First-principles data

1. RuAl20Y11O48 [F222]: DFT (r2SCAN) density 4.59 g/cm³, energy above competing phases 28 meV/atom, cohesive energy 6.70 eV/atom
2. PdTi53C27N27 [P1]: DFT (r2SCAN) density 5.23 g/cm³, energy above competing phases 46 meV/atom, cohesive energy 6.88 eV/atom, states at Fermi level 0.31 per eV per atom
3. InHg2CuSe4 [Cm], interstitial Al: a hydrogen-like model (on r2SCAN+rVV10's band mass) (remark: a hydrogen-like estimate) defect's donor level, below the conduction-band bottom 0.01 eV, defect's deepest level, from the nearer band edge 0.06 eV
4. ilmenite-type sodium bismuthate: hybrid DFT (HSE06) calculated band gap 2.6 eV; vs lab value: band gap 2.53 eV
5. CuCo [R-3m]: DFT (r2SCAN) volume 11 Å³ per atom
6. Al2IrO6 [P42/mnm]: DFT (r2SCAN) density 6.67 g/cm³, energy above competing phases 41 meV/atom, cohesive energy 5.60 eV/atom, states at Fermi level 0.12 per eV per atom
7. Zn9Cu2Sr [I4_1/amd]: DFT (r2SCAN) formation energy -0.2 eV per atom
8. SnPd2Sb [P-6m2], (10-10) face: RPBE (remark: on the Sn side of (10−10), next to Sn) barrier to splitting adsorbed O2 in RPBE 0.566 eV, transition-state energy for splitting O2 in RPBE -0.07 eV